First-principles data

NaHS (R3m), (11-20) surface, 19.9 Å film / DFT (LDA) / theoretical band gap: 2.89 eV
NiV2O6 (C2/c) / DFT-HSE06 (remark: doubtful: two programs disagree under PBEsol) / theoretical band gap: 4.09 eV
In3SbS6 (P21/m) / DFT-HSE06 / theoretical band gap: 2.30 eV
monoclinic Li8Pb3 (C2/m) / DFT-HSE06 / theoretical band gap: 0.00 eV
trigonal CaCu2As2(11-20) surface (P-3m1), 6.0 Å thick layer / DFT-HSE06 / theoretical band gap: 0.00 eV
orthorhombic MgIn2ZnSn2 (Ibam) / DFT-r2SCAN / theoretical band gap: 0.00 eV
orthorhombic PtSeO4 (Cmcm) / DFT-PBEsol (remark: doubtful: the gap is so narrow that the bands may be crossed or inverted) / theoretical band gap: 0.12 eV
orthorhombic Mg2SbAs3 (Cmc2_1) / HLE17 / theoretical band gap: 0.82 eV